Formula & Space group & Case & Method & Remark & Result & expt. \\
\hline
WPd$_2$Ag & P4/mmm & +1.5% isotropic strain within the (001) plane & rMS-RPBEl & - & mean atomic volume 15.7 A^3/atom & - \\
ZrIn$_2$Ga & P4/mmm & - & PBEsol & - & resistivity ρ at 300 K 18.0 μΩ-cm & - \\
SnSi$_2$ & I4$_1$/amd & -2.25% isotropic strain within the (001) plane & r2SCAN & - & lowest Γ-point phonon frequency excluding acoustic modes (imaginary reported as negative) 71.00 cm^-1; Tr(κ$_L$)/3 at 300 K 47.16 W/(m·K); in-plane (⊥ c) lattice thermal conductivity at 300 K 52.99 W/(m·K); lattice thermal conductivity in the c direction at 300 K 35.49 W/(m·K); directionally averaged lattice thermal conductivity at 300 K without isotope scattering 54.27 W/(m·K) & - \\
CaPdCuGa & R3m & - & HSE06 & - & calculated band-gap energy 0.00 eV & - \\
RbZnAs & P-6m2 & - & LDA & - & bulk modulus B 43 GPa & - \\
Li$_2$BaCaSb$_2$ & P$\bar{3}$m1 & - & MACE-MPA-0 (machine-learned potential) & - & mean atomic volume 27.9 A^3/atom & - \\
InNi2Sn & P4/mmm & - & LDA & - & density of states N(E) averaged over approximately E$_F$ ± 0.2 eV 0.315 states/eV per atom; mean Fermi speed 7.566 10⁵ m/s & - \\
Sr$_2$LuAsO$_6$ & Fm$\bar{3}$m & - & mBEEF & - & conduction-band effective mass 0.39 mₑ & - \\
zinc-blende ZnTe & - & +2.25% isotropic strain within the (111) plane & r2SCAN & - & lattice parameter a 6.180 angstrom; theoretical density 5.435 g/cm^3; average nearest-neighbor distance ⟨d$_{NN}$⟩ 2.650 angstrom; shortest Te–X distance (X in the first shell) 2.650 angstrom; longest Te bond length in the first coordination shell 2.685 angstrom; ε$_⊥$ (normal to the (111) plane) -1.217 % & unstrained ZnTe (F-43m): a = 6.1 Å (300 K), density 5.51 g/cm³ (300 K) \\
TlInCd$_2$F$_4$Cl$_2$ & I4mm & at 2 GPa & GW (G₀W₀@HSE06) & - & calculated minimum vertical band gap 4.816 eV & - \\
Ca2AuN & R3m & on the lattice of Sr2AuN & evGW0@r²SCAN & - & calculated minimum vertical band gap 1.025 eV & - \\
ordered In$_{0.5}$Al$_{0.5}$S & C2/m & - & vdW-DF3-opt1 & doubtful: it includes the strain energy of another functional's geometry & formation energy from the elements -0.91 eV/atom & - \\
TaSi & P$\bar{6}$m2 & - & vdW-DF & - & density of states N(E) averaged over approximately E$_F$ ± 0.2 eV 0.441 states/eV per atom; mean Fermi speed 6.105 10⁵ m/s & - \\
Be5Zn & F-43m & - & MACE-MPA-0 (machine-learned potential) & without LO-TO splitting & highest phonon wavenumber at q = 0 (without LO–TO splitting) 769 cm^-1 & - \\
Li$_2$Al$_2$SeTe$_3$ & P3m1 & fixed In$_2$Al$_2$SeTe$_3$ cell & rVV10 & - & average nearest-neighbor distance ⟨d$_{NN}$⟩ 2.722 angstrom; average Li-site bond length (4 nearest neighbors) 2.726 angstrom & - \\
Fe$_7$Ga & I4/mmm & +3% isotropic strain within the (110) plane & r2SCAN & - & lowest Γ-point phonon frequency excluding acoustic modes (imaginary reported as negative) 145.2 cm^-1 & - \\
PtAu2Cu4 & I4/mmm & - & MACE-MPA-0 (machine-learned potential) & - & elastic stiffness coefficient c$_{44}$ 70.68 GPa; polycrystalline Poisson's ratio ν (Hill average) 0.337; polycrystalline P-wave velocity 3.893 km/s; polycrystalline shear wave velocity 1.932 km/s; Debye temperature from elastic constants 257.2 K & - \\
Pt$_2$CoNi & C2/m & - & r2SCAN & - & formation energy from the elements -0.09 eV/atom & - \\
Rb$_2$LiAlCl$_6$ & Fm$\bar{3}$m & - & GW (G₀W₀@r²SCAN) & - & calculated band-gap energy 7.13 eV & - \\
TaSb$_2$ & P4/nmm & - & MS1 & - & mean atomic volume 22.3 A^3/atom & - \\
NaCl-type ScSe & - & +2% isotropic strain within the (001) plane & MACE-MPA-0 (machine-learned potential) & without LO-TO splitting & highest phonon wavenumber at q = 0 (without LO–TO splitting) 197 cm^-1 & - \\
Heusler VRu$_2$Si & - & at 2.5 GPa & PBEsol & not the ground state & lowest Γ-point phonon frequency excluding acoustic modes (imaginary reported as negative) 242.8 cm^-1 & - \\
Sc3AuGa3Si2 & P-62m & - & PET-OMat-S (machine-learned potential) & - & G$_{VRH}$ 22.85 GPa; aggregate Young's modulus Y (VRH) 63.16 GPa; elastic stiffness coefficient c$_{11}$ 106.6 GPa; elastic stiffness coefficient c$_{12}$ 89.15 GPa; elastic stiffness coefficient c$_{13}$ 64.79 GPa; elastic stiffness coefficient c$_{33}$ 157.6 GPa & - \\
Ba3Sr2N2S2 & Cm & - & WC & doubtful: it includes the strain energy of another functional's geometry & formation energy referenced to the C2/m phases of Sr$_5$N$_2$S$_2$ and Ba$_5$N$_2$S$_2$ 13.14 meV per atom & - \\
Sc$_5$In & P$\bar{6}$2m & - & PBEsol & - & mean atomic volume 22.9 A^3/atom & - \\
Ti$_2$Ge$_3$C$_5$ & R3m & fixed Ti$_2$Si$_3$C$_5$ cell & r2SCAN & - & calculated minimum vertical band gap 1.757 eV & - \\
BeCdSi$_2$Bi$_4$ & I$\bar{4}$ & - & HSE06 & - & formation energy from the elements 0.26 eV/atom & - \\
MgCN$_2$ & R$\bar{3}$m & +2.25% biaxial strain parallel to (0001), zero out-of-plane strain & SevenNet-0 (machine-learned potential) & - & energy difference ΔE with respect to the unstrained lattice 5.342 meV per atom; average in-plane stress (σ$_{xx}$ + σ$_{yy}$)/2 (tensile > 0) 3.256 GPa & - \\
LaNiO$_3$ & R$\bar{3}$c & - & MS0 & - & density of states N(E) averaged over approximately E$_F$ ± 0.4 eV 0.112 states/eV per atom; spin polarisation in the vicinity of the Fermi level 99.72 %; largest local spin magnetic moment μ$_{spin}$ 1.073 μB & - \\
ScGaAl$_2$N$_4$ & P3m1 & - & SCAN & - & conduction-band effective mass 0.97 mₑ & - \\
Ag$_2$Al$_2$SSe$_3$ & C2 & - & HSE06 & - & mean atomic volume 23.9 A^3/atom & - \\
C54 TiSi$_2$ & - & -1.2% isotropic strain within the (001) plane & PBEsol & - & lowest Γ-point phonon frequency excluding acoustic modes (imaginary reported as negative) 195.9 cm^-1 & - \\